Computed values

Crystal & Symmetry & System & Method & Remark & Result \\
\hline
fluorite-type CuAl$_{2}$ & Fm$\bar{3}$m & gold dopant on a copper site (Au$_{Cu}$), site fraction 1/8 & rSCAN & - & electronic density of states near the Fermi level (within about 0.4 eV) 0.263 states/eV per atom \\
MoWS$_{3}$Te & P3m1 & - & r2SCAN+D3(BJ) & - & unit-cell edge length a 3.250 Å; c 12.81 Å \\
NiCo$_{2}$Si$_{6}$ & P$\bar{3}$m1 & manganese dopant on a cobalt site (Mn$_{Co}$), 12.5% Mn doping & r2SCAN & doubtful & cell spin magnetic moment 1.88 μ_B; maximum spin magnetic moment on a single atom 1.690 μ_B \\
InFeCoZr$_{2}$ & Cmmm & - & PBEsol & - & electronic density of states near the Fermi level (within about 0.4 eV) 0.947 states/eV per atom; spin polarisation near the Fermi level -11.79 %; maximum spin magnetic moment on a single atom 1.531 μ_B \\
rocksalt zirconium monophosphide & - & neutral zirconium vacancy (V$_{Zr}$), phosphorus-rich, 32 atoms/cell & PBEsol & doubtful & ΔE$_{f}$ 0.45 eV \\
AlSe & C2/m & sheet, 4 layers & r2SCAN+D3(BJ) & - & IP 5.10 eV \\
WSSe & P$\bar{3}$m1 & two-dimensional crystal, 4-layer slab & LDA & - & energy of cleavage 0.21 J m⁻² \\
Mg$_{2}$GeSiO$_{6}$ & R3 & aluminum dopant on a silicon site (Al$_{Si}$), site fraction 1/4 & PBE & - & calculated widest band gap in the vicinity of the Fermi level 4.328 eV; calculated E$_{LUMO}$ − E$_{HOMO}$ 0.000 eV \\
Ba2ZrTiO6 & P4mm & - & rSCAN & - & V/N 13.9 A^3/atom \\
PbCdO$_{2}$ & P4mm & - & r2SCAN+rVV10 & - & V/N 17.5 A^3/atom \\
ruthenium dioxide (RuO$_{2}$) & I4$_{1}$/amd & - & WC & - & electronic density of states near the Fermi level (within about 0.4 eV) 0.669 states/eV per atom \\
ordered GaTe$_{0.5}$Se$_{0.5}$ & R3m & two-dimensional crystal, 1-layer slab & PBE+D3(BJ) & - & energy of cleavage 0.31 J m⁻² \\